DFT results

Pb5SeS4 (space group C2/m); r²SCAN+rVV10; mean atoms-in-molecules (AIM) basin volume for Pb: 24.6 Å3; mean atoms-in-molecules (AIM) basin volume for Se: 31.4 Å3; mean atoms-in-molecules (AIM) basin volume for S: 28.3 Å3
IrScY (space group P-62m, no. 189); r²SCAN; mean atoms-in-molecules (AIM) basin volume for Y: 16.3 Å3; mean atoms-in-molecules (AIM) basin volume for Sc: 12.1 Å3; mean atoms-in-molecules (AIM) basin volume for Ir: 36.8 Å3
GeO2 (germanium dioxide) (space group R32, no. 155); r²SCAN; mean atoms-in-molecules (AIM) basin volume for Ge: 7.9 Å3; mean atoms-in-molecules (AIM) basin volume for O: 18.6 Å3
Al4FeCr (space group P4/mmm, no. 123); r²SCAN; mean atoms-in-molecules (AIM) basin volume for Cr: 16.9 Å3; mean atoms-in-molecules (AIM) basin volume for Fe: 21.3 Å3; mean atoms-in-molecules (AIM) basin volume for Al: 10.4 Å3
ScVO2Cl2 (space group Pmm2); r²SCAN+U+rVV10; mean atoms-in-molecules (AIM) basin volume for Sc: 8.8 Å3; mean atoms-in-molecules (AIM) basin volume for V: 8.8 Å3; mean atoms-in-molecules (AIM) basin volume for O: 13.1 Å3; mean atoms-in-molecules (AIM) basin volume for Cl: 30.3 Å3
Zn3Ti4Zr2N3 (space group C2/c, no. 15); r²SCAN; mean atoms-in-molecules (AIM) basin volume for Zr: 15.3 Å3; mean atoms-in-molecules (AIM) basin volume for Ti: 9.8 Å3; mean atoms-in-molecules (AIM) basin volume for Zn: 19.3 Å3; mean atoms-in-molecules (AIM) basin volume for N: 11.5 Å3
InPd8Mn2 (space group C2/m, no. 12); r²SCAN; mean atoms-in-molecules (AIM) basin volume for Mn: 11.1 Å3; mean atoms-in-molecules (AIM) basin volume for Pd: 16.4 Å3; mean atoms-in-molecules (AIM) basin volume for In: 14.6 Å3
CeNaP4O12 (space group P2_1/c, no. 14); r²SCAN+U; mean atoms-in-molecules (AIM) basin volume for Na: 9.1 Å3; mean atoms-in-molecules (AIM) basin volume for Ce: 17.4 Å3; mean atoms-in-molecules (AIM) basin volume for P: 2.8 Å3; mean atoms-in-molecules (AIM) basin volume for O: 16.3 Å3
Fe4Mn (space group I4/m, no. 87); r²SCAN; mean atoms-in-molecules (AIM) basin volume for Mn: 12.2 Å3; mean atoms-in-molecules (AIM) basin volume for Fe: 12.4 Å3
ordered In0.125Ga0.875Sb (space group F-43m, no. 216); r²SCAN+rVV10; mean atoms-in-molecules (AIM) basin volume for In: 26.0 Å3; mean atoms-in-molecules (AIM) basin volume for Ga: 20.9 Å3; mean atoms-in-molecules (AIM) basin volume for Sb: 36.9 Å3
ZnPd2Zr (space group Pmmn, no. 59); r²SCAN; mean atoms-in-molecules (AIM) basin volume for Zr: 13.1 Å3; mean atoms-in-molecules (AIM) basin volume for Pd: 18.8 Å3; mean atoms-in-molecules (AIM) basin volume for Zn: 13.5 Å3
Ca5O6H2 (space group P-3m1, no. 164); r²SCAN+rVV10; mean atoms-in-molecules (AIM) basin volume for Ca: 11.6 Å3; mean atoms-in-molecules (AIM) basin volume for O: 16.6 Å3; mean atoms-in-molecules (AIM) basin volume for H: 2.7 Å3
Tl2Zn3RuF12 (space group R-3m); r²SCAN; mean atoms-in-molecules (AIM) basin volume for Tl: 34.2 Å3; mean atoms-in-molecules (AIM) basin volume for Zn: 8.6 Å3; mean atoms-in-molecules (AIM) basin volume for Ru: 10.6 Å3; mean atoms-in-molecules (AIM) basin volume for F: 14.6 Å3
WCsH2F8 (space group P-1, no. 2); r²SCAN+U; mean atoms-in-molecules (AIM) basin volume for Cs: 36.2 Å3; mean atoms-in-molecules (AIM) basin volume for W: 9.4 Å3; mean atoms-in-molecules (AIM) basin volume for H: 1.1 Å3; mean atoms-in-molecules (AIM) basin volume for F: 16.8 Å3
HfTi4N4 (space group I4/m); r²SCAN; mean atoms-in-molecules (AIM) basin volume for Hf: 15.4 Å3; mean atoms-in-molecules (AIM) basin volume for Ti: 9.2 Å3; mean atoms-in-molecules (AIM) basin volume for N: 11.5 Å3
Ga5Au7La (space group Imm2, no. 44); r²SCAN; mean atoms-in-molecules (AIM) basin volume for La: 20.4 Å3; mean atoms-in-molecules (AIM) basin volume for Au: 21.4 Å3; mean atoms-in-molecules (AIM) basin volume for Ga: 13.4 Å3
AlAg2Mg2 (space group Immm, no. 71); r²SCAN; mean atoms-in-molecules (AIM) basin volume for Mg: 7.1 Å3; mean atoms-in-molecules (AIM) basin volume for Ag: 32.0 Å3; mean atoms-in-molecules (AIM) basin volume for Al: 17.4 Å3
Au12La2Si7 (space group P-3, no. 147); r²SCAN; mean atoms-in-molecules (AIM) basin volume for La: 21.2 Å3; mean atoms-in-molecules (AIM) basin volume for Au: 21.2 Å3; mean atoms-in-molecules (AIM) basin volume for Si: 13.1 Å3
Tl2SeO4 (thallium selenate) (space group P2_12_12_1, no. 19); r²SCAN; mean atoms-in-molecules (AIM) basin volume for Tl: 29.5 Å3; mean atoms-in-molecules (AIM) basin volume for Se: 8.3 Å3; mean atoms-in-molecules (AIM) basin volume for O: 16.4 Å3
Cu2BaSb3 (space group I4/mmm, no. 139); r²SCAN+rVV10; mean atoms-in-molecules (AIM) basin volume for Ba: 25.6 Å3; mean atoms-in-molecules (AIM) basin volume for Cu: 16.4 Å3; mean atoms-in-molecules (AIM) basin volume for Sb: 29.8 Å3
IrCaSi2 (space group Cmcm, no. 63); r²SCAN; mean atoms-in-molecules (AIM) basin volume for Ca: 13.1 Å3; mean atoms-in-molecules (AIM) basin volume for Ir: 26.6 Å3; mean atoms-in-molecules (AIM) basin volume for Si: 16.7 Å3
Cs2Zn3SnAs4 (space group C222); r²SCAN+rVV10; mean atoms-in-molecules (AIM) basin volume for Cs: 35.8 Å3; mean atoms-in-molecules (AIM) basin volume for Zn: 15.2 Å3; mean atoms-in-molecules (AIM) basin volume for Sn: 21.4 Å3; mean atoms-in-molecules (AIM) basin volume for As: 32.0 Å3
C3H8Cl5N2NaO2Os (space group P-1, no. 2); r²SCAN+rVV10; mean atoms-in-molecules (AIM) basin volume for Na: 8.7 Å3; mean atoms-in-molecules (AIM) basin volume for Os: 13.4 Å3; mean atoms-in-molecules (AIM) basin volume for C: 10.1 Å3; mean atoms-in-molecules (AIM) basin volume for O: 19.3 Å3; mean atoms-in-molecules (AIM) basin volume for N: 10.8 Å3; mean atoms-in-molecules (AIM) basin volume for H: 3.8 Å3
NbSrBa2O6 (space group P2_1/c, no. 14); r²SCAN; mean atoms-in-molecules (AIM) basin volume for Ba: 24.0 Å3; mean atoms-in-molecules (AIM) basin volume for Sr: 15.9 Å3; mean atoms-in-molecules (AIM) basin volume for Nb: 8.8 Å3; mean atoms-in-molecules (AIM) basin volume for O: 15.2 Å3
PdCdCsF5 (space group Imma, no. 74); r²SCAN; mean atoms-in-molecules (AIM) basin volume for Cs: 35.6 Å3; mean atoms-in-molecules (AIM) basin volume for Cd: 14.3 Å3; mean atoms-in-molecules (AIM) basin volume for Pd: 17.9 Å3; mean atoms-in-molecules (AIM) basin volume for F: 15.0 Å3
K6EuI8 (space group Fm-3m); r²SCAN+rVV10; mean atoms-in-molecules (AIM) basin volume for K: 22.9 Å3; mean atoms-in-molecules (AIM) basin volume for Eu: 22.5 Å3; mean atoms-in-molecules (AIM) basin volume for I: 60.3 Å3
Ga2Pd4MgY (space group P4/mmm, no. 123); r²SCAN; mean atoms-in-molecules (AIM) basin volume for Y: 13.3 Å3; mean atoms-in-molecules (AIM) basin volume for Mg: 5.3 Å3; mean atoms-in-molecules (AIM) basin volume for Pd: 20.5 Å3; mean atoms-in-molecules (AIM) basin volume for Ga: 15.2 Å3
Au6AgY (space group C2/m, no. 12); r²SCAN; mean atoms-in-molecules (AIM) basin volume for Y: 13.4 Å3; mean atoms-in-molecules (AIM) basin volume for Ag: 15.8 Å3; mean atoms-in-molecules (AIM) basin volume for Au: 20.0 Å3
ordered Hf0.5Zr0.5O2 (space group P-1, no. 2); r²SCAN; mean atoms-in-molecules (AIM) basin volume for Hf: 9.8 Å3; mean atoms-in-molecules (AIM) basin volume for Zr: 9.9 Å3; mean atoms-in-molecules (AIM) basin volume for O: 12.6 Å3
PbPu3H (space group Pm-3m, no. 221); r²SCAN; mean atoms-in-molecules (AIM) basin volume for Pu: 24.8 Å3; mean atoms-in-molecules (AIM) basin volume for Pb: 35.4 Å3; mean atoms-in-molecules (AIM) basin volume for H: 6.3 Å3
AgCeBaSe2S (space group Cmcm, no. 63); r²SCAN+rVV10; mean atoms-in-molecules (AIM) basin volume for Ag: 20.3 Å3; mean atoms-in-molecules (AIM) basin volume for Ba: 27.0 Å3; mean atoms-in-molecules (AIM) basin volume for Ce: 20.4 Å3; mean atoms-in-molecules (AIM) basin volume for Se: 33.8 Å3; mean atoms-in-molecules (AIM) basin volume for S: 26.8 Å3
ZnCu3Y2Ge4 (space group P-4m2, no. 115); r²SCAN; mean atoms-in-molecules (AIM) basin volume for Y: 15.8 Å3; mean atoms-in-molecules (AIM) basin volume for Cu: 14.9 Å3; mean atoms-in-molecules (AIM) basin volume for Zn: 14.4 Å3; mean atoms-in-molecules (AIM) basin volume for Ge: 20.0 Å3